According to r2SCAN, YAgSn (space group No. 186) has a density of 7.34 g/cm³, an energy above competing phases of -83 meV/atom, a cohesive energy of 4.08 eV/atom and a states at Fermi level of 0.13 per eV per atom.

At the r2SCAN level, Ca2GaSe (space group Cmcm) shows a density of 3.62 g/cm³, a cohesive energy of 3.78 eV/atom and a states at Fermi level of 0.22 per eV per atom.

At the r2SCAN level, silicon (space group No. 92) shows a density of 2.26 g/cm³, an energy above competing phases of 51 meV/atom and a cohesive energy of 4.62 eV/atom. In experiments on Si (Fd-3m), the density is 2.33 g/cm³ (bulk). In experiments on Si (diamond structure, Fd-3m), the cohesive energy is 4.63 eV per atom.

According to PBE, Zr3NbCo2 (space group No. 42) has a density of 7.66 g/cm³, an energy above competing phases of 20 meV/atom, a cohesive energy of 6.16 eV/atom and a states at Fermi level of 1.18 per eV per atom.